Crystal & Space group & Theory & Volume per atom [Å3/atom] \\
\hline
monoclinic nickel oxyhydroxide & Cm & r²SCAN+U+rVV10 & 8.1 \\